Calculated properties

At the PET-OMAD-S (machine-learned potential) level, double perovskite barium zinc tungstate (ε_biax = +2.4% in the (110) plane) shows a lowest optical phonon frequency at Γ (imaginary shown as negative) of 86.91 1/cm.
At the PET-OMAD-S (machine-learned potential) level, Ru₄Al₃Ge [Im3̄m, cubic] shows an E_form of -0.59 eV atom⁻¹.
At the TPSSh level, Tl₃BiSe₃ [R3m, rhombohedral] shows a computed min. direct gap of 1.174 eV.
At the SG4 level, BaMgCd [P6̄m2, hexagonal] shows an E_form of -0.16 eV atom⁻¹.